Compound	Case	Theory	Calculated gap of the thin slab with its surface states (before the step) [eV]	Calculated gap of the thin slab with its surface states (at the transition state) [eV]	Calculated gap of the thin slab with its surface states (after the step, with any gaseous product gone) [eV]
α-cristobalite SiO2 cut along the (101) plane and hydroxylated to 4.9 Q³ Si–OH groups per nm²	etch step (*O)3Si(CH3) + CF3(g) → (*O)3Si(CH2•) + CHF3(g) (CF3• taking H), 1.63 nm² surface cell	r2SCAN+rVV10	6.63	2.11	3.23